Calculated properties

(10-10) Mg6RhAg2 surface [P-3m1, #164], 8.0-Å-thick slab by WC (remark: doubtful) => density of states within about 0.2 eV of the Fermi level 0.490 states/eV per atom
(100) LiLaSn2 surface [Cmcm, #63], 11.3-Å-thick slab by HSE03 => density of states within about 0.2 eV of the Fermi level 0.379 states/eV per atom
(001) LuSn2 surface [Cmcm, #63], 6.4-Å-thick slab by HSE12 => density of states within about 0.2 eV of the Fermi level 0.556 states/eV per atom
(0001) Au2Ga2Sb surface [P63/mmc, #194], 12.8-Å-thick slab by MGGAC => density of states within about 0.2 eV of the Fermi level 0.327 states/eV per atom
MnIr4 [I4/m], (110) surface, 12.7 Å film by DFT (LDA) (remark: not the ground state) => density of states within about 0.2 eV of the Fermi level 1.169 states/eV per atom, spin polarisation near the Fermi level 10.92 %, largest spin moment on one atom 2.700 μB
MgTiAu4 [Cmmm], (010) surface, 4.3 Å film by DFT (r2SCAN) => density of states within about 0.2 eV of the Fermi level 1.072 states/eV per atom
Y5PdIn4 [P4/mmm, #123] by DFT-PBEsol => density of states within about 0.2 eV of the Fermi level 0.585 states/eV per atom
Au4Cu2Zn3 [C2/m, #12] by BEEF-vdW => density of states within about 0.2 eV of the Fermi level 0.276 states/eV per atom
(11-20) TaMo6 surface [R-3, #148], 5.9-Å-thick slab by WC => density of states within about 0.2 eV of the Fermi level 1.207 states/eV per atom
(10-10) ScV2B6 surface [P6/mmm, #191], 13.6-Å-thick slab by hybrid DFT (HSE06) => density of states within about 0.2 eV of the Fermi level 0.180 states/eV per atom
Zr2PdSi2 [Immm, #71] by DFT (LDA) => density of states within about 0.2 eV of the Fermi level 0.660 states/eV per atom
LaScPt2Ge2 [P-3m1] by DFT (r2SCAN) => density of states within about 0.2 eV of the Fermi level 0.333 states/eV per atom
(001) HfNi4P2 surface [P42/mnm, #136], 5.3-Å-thick slab by hybrid DFT (HSE06) => density of states within about 0.2 eV of the Fermi level 0.558 states/eV per atom
(100) ScPt2Zn surface [I-4m2, #119], 7.6-Å-thick slab by hybrid DFT (HSE06) => density of states within about 0.2 eV of the Fermi level 0.375 states/eV per atom
ordered Hf0.5Zr0.5VSe4 [C2/m, #12], sheet, 2 monolayers by DFT (LDA) => density of states within about 0.2 eV of the Fermi level 0.589 states/eV per atom, spin polarisation near the Fermi level 77.05 %, largest spin moment on one atom 1.067 μB
PtTa2S2Se4 [C2/m, #12], sheet, 2 monolayers by r2SCAN+D3(BJ) => density of states within about 0.2 eV of the Fermi level 0.143 states/eV per atom
(110) Ti3Nb2Ru5 surface [P4/mmm, #123], 8.7-Å-thick slab by DFT (r2SCAN) => density of states within about 0.2 eV of the Fermi level 0.631 states/eV per atom
(110) Sc5Ag4Zn surface [P4/mmm, #123], 4.8-Å-thick slab by r2SCAN+D3(BJ) => density of states within about 0.2 eV of the Fermi level 1.190 states/eV per atom
(11-20) IrCo2AgAl4 surface [R-3m, #166], 8.4-Å-thick slab by DFT (r2SCAN) => density of states within about 0.2 eV of the Fermi level 0.481 states/eV per atom
Cr6Rh5Pt [Immm], (001) surface, 5.6 Å film by DFT (r2SCAN) => density of states within about 0.2 eV of the Fermi level 1.166 states/eV per atom, spin polarisation near the Fermi level 41.40 %, largest spin moment on one atom 3.450 μB
(10-10) LuIrSn surface [P-62m, #189], 6.4-Å-thick slab by DFT (r2SCAN) => density of states within about 0.2 eV of the Fermi level 0.834 states/eV per atom
Au3Ag2In2 [P-1, #2] by DFT (r2SCAN) (remark: doubtful) => density of states within about 0.2 eV of the Fermi level 0.307 states/eV per atom
Y2HfRh2 [P4/mbm] by v2-sregTM => density of states within about 0.2 eV of the Fermi level 0.749 states/eV per atom
LaY3Ag2 [P4/mmm] by DFT-PBEsol => density of states within about 0.2 eV of the Fermi level 1.141 states/eV per atom